Calculated properties

Task: estimate the r²SCAN+rVV10 result for trigonal YZr$_2$N$_3$ in P$\bar{3}$m1, no. 164.
Answer: G-modulus 161 GPa and modulus of elasticity in tension 392 GPa

Q: What does the study of a defect (r²SCAN+rVV10, against HSE06's band edges) give for an interstitial oxygen atom (O$_\text{i}$) in CuAu-ordered In$_{0.5}$Ga$_{0.5}$Sb?
A: The formation energy of the defect with the Fermi level at mid-gap, under growth conditions that favour it is 1.99 eV and the midgap interstitial formation energy E$_{form}$ relative to the elemental phase is -1.31 eV.

Q: What does DFT (r2SCAN) give for the (11$\bar{2}$0) rhombohedral MnFe$_3$Si$_4$ surface in R3, no. 146?
A: The surface formation energy is 1.98 J/m².

Task: estimate the DFT (r2SCAN) result for the (100) perovskite DyFeO$_3$ surface (on: anion).
Answer: anion-site hydrogen adsorption energy ΔE$_{ads}$ -0.44 eV

Task: estimate the DFT (r2SCAN) result for an interstitial beryllium atom (Be$_\text{i}$) in CaF2-type CoSi$_2$.
Answer: Be binding energy (one added atom) -0.72 eV, volume change on inserting one Be atom 3.6 Å³ and ΔM$_{tot}$ of the cell on adding one Be atom 0.00 Bohr magnetons

Q: What does DFT (r2SCAN) give for rhombohedral RbScS$_2$ in R$\bar{3}$m, no. 166?
A: The magnetic moment is 0.00 Bohr magnetons per atom.

Q: What does DFT (r2SCAN) give for rhombohedral ordered SrSe$_{0.5}$S$_{0.5}$ in R$\bar{3}$m, no. 166?
A: The G-modulus is 32 GPa and the modulus of elasticity in tension is 79 GPa.

Q: What does r²SCAN+rVV10 give for tetragonal BaNd$_2$Sc$_2$O$_7$ in P4$_2$/mnm, no. 136?
A: The G-modulus is 77 GPa and the modulus of elasticity in tension is 197 GPa.

Q: What does a hydrogen-like model (on r²SCAN's band mass) give for indium incorporated on the silicon sublattice (In$_\text{Si}$) in monoclinic Cu$_2$ZnSiTe$_2$S$_2$ in C2, no. 5 (remark: a hydrogen-like estimate)?
A: The acceptor level above the VBM is 0.08 eV and the min(E$_T$ − E$_V$, E$_C$ − E$_T$) for the deepest defect level is 0.08 eV.

Q: What does G0W0 with spin-orbit coupling give for tetragonal ZnBe$_3$Te$_4$ in I$\bar{4}$2m, no. 121?
A: The computed electronic band gap is 2.91 eV.

Q: What does r²SCANh give for Mg4Ga8TiSn3N16 in I-4m2?
A: The E$_{form}$ is -0.66 eV per atom.

Task: estimate the DFT (PBEsol) result for LaIr2B2C in I4/mmm.
Answer: volume per atom 12.9 Å³ per atom

Q: What does r²SCAN+rVV10 give for the (210) cubic RhTe$_2$ surface in Pa$\bar{3}$, no. 205?
A: The work function is 4.79 eV.

Q: What does DFT (r2SCAN) give for monoclinic Sc$_2$InSe$_4$ in C2/m, no. 12?
A: The G-modulus is 21 GPa and the modulus of elasticity in tension is 55 GPa.

Task: estimate the DFT (r2SCAN) result for FeSi-type ZrSb.
Answer: E$_{form}$ -0.81 eV per atom

Task: estimate the r²SCAN+rVV10 result for Pr3TaO4Br6 in P63/m (remark: 4f moments left out).
Answer: magnetic moment 0.00 Bohr magnetons per atom